Computed values

trigonal AgMgBr3 (P-31m) | r2SCAN with spin–orbit coupling | spin-splitting energy ΔE (VB): 0.00 meV | valence-band spin-splitting strength α_v: 0.00 eV Å | conduction-band spin splitting: 0.00 meV | CB spin-splitting coefficient α: 0.00 eV Å
Ag(C6H4N2)2(NO3) (C2) | r2SCAN with spin–orbit coupling | spin-splitting energy ΔE (VB): 1 meV | conduction-band spin splitting: 0.00 meV
orthorhombic Ba2HgF6 (Immm) | r2SCAN with spin–orbit coupling | spin-splitting energy ΔE (VB): 0.00 meV | valence-band spin-splitting strength α_v: 0.00 eV Å | conduction-band spin splitting: 0.00 meV | CB spin-splitting coefficient α: 0.00 eV Å
tetragonal Rb2CdI2Cl2 (I4/mmm) | r2SCAN with spin–orbit coupling | spin-splitting energy ΔE (VB): 0.00 meV | valence-band spin-splitting strength α_v: 0.00 eV Å | conduction-band spin splitting: 0.00 meV | CB spin-splitting coefficient α: 0.00 eV Å
orthorhombic KCaAsO4·8H2O (Amm2) | r2SCAN with spin–orbit coupling | spin-splitting energy ΔE (VB): 0.00 meV | conduction-band spin splitting: 0.00 meV
tetragonal SrCdBiF (P4/nmm) | r2SCAN with spin–orbit coupling | spin-splitting energy ΔE (VB): 0.00 meV | valence-band spin-splitting strength α_v: 0.00 eV Å | conduction-band spin splitting: 0.00 meV | CB spin-splitting coefficient α: 0.00 eV Å
monoclinic Cs6Au2BrCl3 (C2/m) | r2SCAN with spin–orbit coupling | spin-splitting energy ΔE (VB): 0.00 meV | valence-band spin-splitting strength α_v: 0.00 eV Å | conduction-band spin splitting: 0.00 meV | CB spin-splitting coefficient α: 0.00 eV Å
orthorhombic PHS2 (Pna2_1) | r2SCAN with spin–orbit coupling | spin-splitting energy ΔE (VB): 4 meV | valence-band spin-splitting strength α_v: 0.14 eV Å | conduction-band spin splitting: 0.00 meV
monoclinic Li3Zn(CO3)(PO4) (P2_1) | r2SCAN with spin–orbit coupling | spin-splitting energy ΔE (VB): 1 meV | conduction-band spin splitting: 0.00 meV
BaGa2Te4 (P4/nbm) | r2SCAN with spin–orbit coupling | spin-splitting energy ΔE (VB): 0.00 meV | valence-band spin-splitting strength α_v: 0.00 eV Å | conduction-band spin splitting: 0.00 meV | CB spin-splitting coefficient α: 0.00 eV Å
trigonal Ra3In2MoO9 (P-3m1) | r2SCAN with spin–orbit coupling | spin-splitting energy ΔE (VB): 0.00 meV | valence-band spin-splitting strength α_v: 0.00 eV Å | conduction-band spin splitting: 0.00 meV | CB spin-splitting coefficient α: 0.00 eV Å
monoclinic Sr3Be2O5 (P2_1/c) | r2SCAN with spin–orbit coupling | spin-splitting energy ΔE (VB): 0.00 meV | valence-band spin-splitting strength α_v: 0.00 eV Å | conduction-band spin splitting: 0.00 meV | CB spin-splitting coefficient α: 0.00 eV Å
monoclinic CsS2O4 (P2_1/c) | r2SCAN with spin–orbit coupling | spin-splitting energy ΔE (VB): 0.00 meV | valence-band spin-splitting strength α_v: 0.00 eV Å | conduction-band spin splitting: 0.00 meV | CB spin-splitting coefficient α: 0.00 eV Å
tetragonal Ba2CaSi4B2O14 (I-42m) | r2SCAN with spin–orbit coupling | spin-splitting energy ΔE (VB): 4 meV | conduction-band spin splitting: 0.00 meV
monoclinic Ba2ZnSi2S7 (C2/c) | r2SCAN with spin–orbit coupling | spin-splitting energy ΔE (VB): 0.00 meV | valence-band spin-splitting strength α_v: 0.00 eV Å | conduction-band spin splitting: 0.00 meV | CB spin-splitting coefficient α: 0.00 eV Å
triclinic C15H19NO2 (P-1) | r2SCAN with spin–orbit coupling | spin-splitting energy ΔE (VB): 0.00 meV | valence-band spin-splitting strength α_v: 0.00 eV Å | conduction-band spin splitting: 0.00 meV | CB spin-splitting coefficient α: 0.00 eV Å